DFT results

crystal	space group	system	theory	result
trigonal Zn2CdMgS4	P3m1	-	GGA-PBEsol	lowest zone-center optical phonon frequency (negative if imaginary) 41.55 cm^-1; relative permittivity ε_r (electronic contribution, averaged over directions) 5.632
rhombohedral Bi2Te3	R-3m	+2.4% isotropic strain within the (0001) plane	GFN1-xTB (tight binding)	lowest zone-center optical phonon frequency (negative if imaginary) 40.88 cm^-1